| compound | case | method | remark | change in E_ads with respect to the pristine surface (positive = less strongly bound) [eV] |
|---|---|---|---|---|
| HCO* on C6H6-precovered Mo(110), 1.7 C6H6 nm⁻² | slab cell with a surface area of 1.75 nm² | rev-vdW-DF2 | this method missed its lab check on clean surfaces; the clean surface's cell may differ in width | -0.02 |